Calculated properties

| compound | space group | case | method | remark | result |
|---|---|---|---|---|---|
| cubic Y2O3 | Ia-3 | N on O's site next to a vacancy of O, charge 0, spin 1/2, about C1 symmetry | DD-PBE0 on HSE06 geometries | - | net spin on all the N atoms 0.03 electrons; net spin on all the O atoms 0.23 electrons; net spin on all the Y atoms 0.73 electrons |
| Si2N2O | Cmc21 | Ni on Si's site, charge -2, spin 1, about C1 symmetry | HSE06 | - | net spin on all the N atoms 0.17 electrons; net spin on all the Ni atoms 1.74 electrons; net spin on all the O atoms 0.05 electrons; net spin on all the Si atoms 0.04 electrons |
| monoclinic ZrO2 | P21/c | N on O's site next to Y on Zr's site, charge +3, spin 1/2, on the O site with 3 Zr at a mean 2.09 Å, about C1 symmetry | HSE06 | - | net spin on all the N atoms 0.65 electrons; net spin on all the O atoms 0.34 electrons; net spin on all the Y atoms 0.00 electrons; net spin on all the Zr atoms 0.01 electrons |
| beta-Si3N4 | - | Pb_Si center, net charge -1, electron spin 1/2, roughly Cs local symmetry | r2SCAN on HSE06 geometries | this charge is never the stable one | net spin on all the N atoms 0.65 electrons; net spin on all the Pb atoms 0.29 electrons; net spin on all the Si atoms 0.06 electrons |
| tetragonal rutile SnO2 | - | (Zn_Sn–N_O) defect complex, charge state 0, total spin 1/2, approximate point group C1 | HSE06 | - | net spin on all the N atoms 0.69 electrons; net spin on all the O atoms 0.30 electrons; net spin on all the Sn atoms 0.00 electrons; net spin on all the Zn atoms 0.01 electrons |